Calculated properties

the reaction BH2OC(CF3)(CHC(CF3)(O))* → BHOC(CF3)(CHC(CF3)(O))* + H* on Ir(111) by RPBE//rev-vdW-DF2 (remark: not checked against measurements; a bond is so stretched that an adsorbate may be little more than its pieces; a lower, chelated state may have been missed) => energy change of the surface reaction, each species adsorbed on its own -0.29 eV
diffusion of the interstitial H along the coincidence interface of Si-terminated CoSi2(111) with N-terminated WC-type TaN(0001), matched at 7:12 surface cells, rotated by 10.9°, TaN strained by -2.2% and -2.2% by DFT (r2SCAN) (remark: this method missed its lab check; an idealized interface; a lower structure may exist; the clean interface may be only metastable) => segregation energy relative to the same defect in bulk CoSi2 (negative = favourable) -0.91 eV
an adatom of Cl on free-standing monolayer WS2 (2H) under 4% biaxial tension by dielectric-dependent range-separated hybrid r2SCAN (remark: such values missed their lab check) => E(+/0) - E_VBM 0.33 eV, donor ionization energy (+/0) 1.58 eV, absolute (+1/0) transition level (vacuum level = 0) -5.83 eV, acceptor ionization energy (0/-) 1.32 eV, E_CBM - E(0/-) 0.59 eV, absolute (0/-1) transition level (vacuum level = 0) -4.85 eV
zinc-blende GaAs (space group F-43m), gallium-site tantalum, q = +1, S = 1/2, n_def = 1 × 10²⁰ cm⁻³, no scattering by free electrons or holes by HSE06 (partly with r2SCAN force constants) + T-matrix and Boltzmann transport (remark: the same calculation in r2SCAN missed its lab check on dopants that give free carriers; the defect's scattering is probably a little low; leaves out scattering by the defect's spin or reorientation; from a small supercell, whose images affect the defect strongly; rough, as its distortion may be an artifact of one k-point; the force constants are rough) => decrease in the lattice contribution to the thermal conductivity at 300 K 52 %, increase in thermal resistivity at 300 K 23 m K/kW
corundum (Al2O3), cobalt interstitial, charge +2, spin 3/2, about Ci symmetry, nucleus: Co with 6 O at 1.98 to 1.99 Å and 2 Al at 2.25 Å, part of the defect and with the most spin by r2SCAN on HSE06 geometries (remark: not checked against measurements; the sign means little, as η is near 1) => ⁵⁹Co nuclear quadrupole coupling constant 135 MHz
ligand redistribution MoOCl3(g) + Zn(C2H5)2(g) → MoO(C2H5)Cl2(g) + Zn(C2H5)Cl(g) by r2SCAN-D4//ωB97X-D3(BJ) (remark: not checked against measurements; a lower saddle may exist) => 298 K activation enthalpy for the doublet channel measured from the separated-reactant asymptote -18.4 kJ/mol
(101)-oriented α-cristobalite SiO2 with 4.9 × 10¹⁴ surface NH2 groups/cm², O atom (bonded to N of the surface) of reacted O3 (split into H2NO (with NH2 from the slab, with no bond to the surface) and O2 (on Si)), θ = 0.61 nm⁻² by r2SCAN+rVV10 (remark: one of several forms of this termination; the surface is metastable, as it has a lower form; other products may be lower) => adsorbate–surface O–N bond length 1.28 Å, z coordinate relative to the highest non-hydrogen atom of the slab without adsorbate 1.3 Å
gaseous ZnFBr, name: bromofluorozinc by binary-encounter-Bethe (BEB) theory on G0W0 levels//ωB97X-D3(BJ) (remark: not checked against measurements) => total electron impact ionisation cross-section at 12 eV 0.135 Å², total electron impact ionisation cross-section at 15 eV 1.02 Å², total electron impact ionisation cross-section at 20 eV 2.70 Å², total electron impact ionisation cross-section at 30 eV 5.11 Å², total electron impact ionisation cross-section at 50 eV 7.21 Å², total electron impact ionisation cross-section at 70 eV 7.80 Å²